Calculated properties

LaCuSb in P63/mmc was studied in r2SCAN, where its bulk modulus B0 equals 71 GPa. Ti₃O₃N₂ in Cmcm was studied in r2SCAN, where its bulk modulus B0 equals 198 GPa. TbPdGa in Pnma was studied in r2SCAN, where its bulk modulus B0 equals 103 GPa. Within r²SCAN+rVV10, NbCl₄ in C2/m is found to have a bulk modulus B0 of 19 GPa. NaSb₂Te₄ in R3̄m was studied in r²SCAN+rVV10, where its bulk modulus B0 equals 32 GPa. Within r2SCAN, SrCu2Si in P63/mmc is found to have a bulk modulus B0 of 71 GPa. Within r2SCAN, NiTi(PO₄)₂ in C2/m is found to have a bulk modulus B0 of 103 GPa. Within r2SCAN, AgAuSe in C2/m is found to have a bulk modulus B0 of 39 GPa.